DFT results

Task: estimate the r²SCAN result for Hf$_2$GaN in P6$_3$/mmc.
Answer: shear elastic modulus 112 GPa and modulus of elasticity in tension 276 GPa

Task: estimate the r²SCAN result for Ca$_2$ScSbO$_6$ in P2$_1$/c.
Answer: shear elastic modulus 95 GPa and modulus of elasticity in tension 239 GPa

Q: What does r²SCAN+rVV10 give for InGaSeS in P-3m1?
A: The shear elastic modulus is 18 GPa and the modulus of elasticity in tension is 46 GPa.

Q: What does r²SCAN+U give for Ni$_{15}$Ti$_4$O$_{24}$ in P$\bar{3}$m1?
A: The shear elastic modulus is 81 GPa and the modulus of elasticity in tension is 213 GPa.

Q: What does GGA-PBEsol give for CoIr$_3$ in I4/mmm?
A: The shear elastic modulus is 209 GPa and the modulus of elasticity in tension is 518 GPa.

Task: estimate the r²SCAN+rVV10 result for Nb$_2$PdTe$_6$ in C2/m.
Answer: shear elastic modulus 17 GPa and modulus of elasticity in tension 43 GPa

Q: What does GGA-PBEsol give for NbVInC in P$\bar{3}$m1?
A: The shear elastic modulus is 102 GPa and the modulus of elasticity in tension is 253 GPa.

Q: What does r²SCAN give for Cd$_3$MnTe$_4$ in I$\bar{4}$2m?
A: The shear elastic modulus is 14 GPa and the modulus of elasticity in tension is 37 GPa.

Task: estimate the r²SCAN+rVV10 result for GdGaCl in R$\bar{3}$m.
Answer: shear elastic modulus 25 GPa and modulus of elasticity in tension 62 GPa

Task: estimate the r²SCAN result for Sc$_3$ZrO in R3m.
Answer: shear elastic modulus 43 GPa and modulus of elasticity in tension 111 GPa

Q: What does r²SCAN+U give for Ba$_2$ZnGe$_2$O$_7$ in P$\bar{4}$2$_1$m?
A: The shear elastic modulus is 36 GPa and the modulus of elasticity in tension is 94 GPa.

Q: What does r²SCAN give for Ac$_2$Ag$_5$Zn$_5$ in Pmmm?
A: The shear elastic modulus is 30 GPa and the modulus of elasticity in tension is 80 GPa.

Task: estimate the GGA-PBEsol result for zinc metagermanate ilmenite.
Answer: shear elastic modulus 55 GPa and modulus of elasticity in tension 151 GPa

Q: What does r²SCAN give for ScNiGe in Pnma?
A: The shear elastic modulus is 69 GPa and the modulus of elasticity in tension is 177 GPa.

Q: What does r²SCAN+rVV10 give for Nb$_2$Pd$_3$Se$_8$ in Pbam?
A: The shear elastic modulus is 20 GPa and the modulus of elasticity in tension is 51 GPa.

Task: estimate the r²SCAN+rVV10 result for La2GeCl2 in R-3m.
Answer: shear elastic modulus 16 GPa and modulus of elasticity in tension 39 GPa

Task: estimate the r²SCAN result for ScTa$_4$C$_4$ in I4/m.
Answer: shear elastic modulus 171 GPa and modulus of elasticity in tension 416 GPa

Q: What does r²SCAN+rVV10 give for Zr$_2$PSe$_2$ in R$\bar{3}$m?
A: The shear elastic modulus is 32 GPa and the modulus of elasticity in tension is 79 GPa.

Q: What does DFT-LDA give for Ca$_2$La$_3$N$_4$ in C2/m?
A: The shear elastic modulus is 50 GPa and the modulus of elasticity in tension is 126 GPa.

Task: estimate the r²SCAN result for NiAs-type platinum monobismuthide.
Answer: shear elastic modulus 32 GPa and modulus of elasticity in tension 89 GPa

Task: estimate the r²SCAN+rVV10 result for aluminum monoxycarbide (Al$_2$CO) in Pna2$_1$.
Answer: shear elastic modulus 92 GPa and modulus of elasticity in tension 233 GPa

Q: What does r²SCAN give for La$_4$CoSn$_8$ in Pmm2?
A: The shear elastic modulus is 32 GPa and the modulus of elasticity in tension is 81 GPa.

Q: What does r²SCAN+U give for Sr$_2$CuAs$_2$O$_8$ in C2/m?
A: The shear elastic modulus is 32 GPa and the modulus of elasticity in tension is 87 GPa.

Task: estimate the r²SCAN result for BaTaO$_3$ in Pm$\bar{3}$m.
Answer: shear elastic modulus 101 GPa and modulus of elasticity in tension 258 GPa